Simulation summary

PET-OMat-S (machine-learned potential) gives Zn4TeSSe2 in Cm (-1.2% uniaxial strain along [010]) an energy relative to the unstrained cell of 0.834 meV/atom and a uniaxial stress, positive in tension of -0.913 GPa. r²SCAN gives CsTlIn2ICl3 in #6 a lattice constant a of 7.924 Å, a lattice constant b of 4.541 Å, a lattice constant c of 8.994 Å, a density of 4.334 g/cm³ and a mean distance to the nearest neighbour of 2.976 Å. PET-OMat-S (machine-learned potential) gives AgHg2GaTe4 in #121 a lowest optical phonon at the zone centre (negative if imaginary) of 24.29 cm⁻¹. MACE-MPA-0 (machine-learned potential) predicts that Zn3Al2Se6 in R3 has an elastic constant C44 of 22.41 GPa, a Poisson's ratio (Hill average) of 0.276, a longitudinal speed of sound in a polycrystal of 4.211 km/s, a transverse speed of sound in a polycrystal of 2.343 km/s and an elastic Debye temperature of 266.2 K. LDA (VWN) gives Ta3Hg in Pm-3n (remark: doubtful) a density of states within about 0.2 eV of the Fermi level of 1.563 states/eV per atom. r2SCAN+D3(BJ) predicts that N in P42/mnm (remark: doubtful) has a lattice constant c of 5.004 Å and a mean distance to the nearest neighbour of 1.107 Å. BEEF-vdW gives Ga5C3N in #186 (cell parameters taken from Al5C3N) a calculated band gap of 0.5 eV. SCAN+rVV10 gives Li2HgGeS2Se2 in #42 (under biaxial strain of +1% in the (001) plane) (remark: doubtful) a hole mass (harmonic mean over directions) of 0.574 m_e. GGA-PBEsol gives Nb7Si in #139 a density of states within about 0.2 eV of the Fermi level of 1.048 states/eV per atom. rMS-RPBEl predicts that Mg4Li3Ge in #166 (cell parameters taken from Mg4Ag3Ge) has a calculated band gap of 0.0 eV. SCAN predicts that vacancy-ordered double perovskite Rb2SeBr6 in Fm-3m has a mean electron effective mass of 0.38 m_e. LDA gives MnFe3C4 in #25 a density of states within about 0.2 eV of the Fermi level of 0.556 states/eV per atom.